DFT results

AM05 gives In₂Al₂PAs₃ (No. 12) (remark: doubtful: it includes the strain energy of another functional's geometry) an energy relative to the composition-weighted average of In₄PAs₃ and Al₄PAs₃ in their C2/m forms of 24.60 meV atom⁻¹.